Crystal; Symmetry; Case; Theory; Remark; Magnetic moment per atom [μB per atom]
Pb2CoSbO6; Fm-3m; -; WC; doubtful: the cells may be in different spin or electronic states, so their differences needn't come from the stated change; 0.4
monoclinic FeRuP2; P21/m; +1% biaxial strain in the (001) plane; r2SCAN-L; -; 0.1
cubic manganese aluminum (MnAl); Pm-3m; +1% biaxial strain in the (110) plane, other dimensions held; DFT (r2SCAN); -; 1.6
tetragonal Ni2Pt5; I4/mmm; +1.5% uniaxial strain along [110], other dimensions held; DFT (r2SCAN); -; 0.5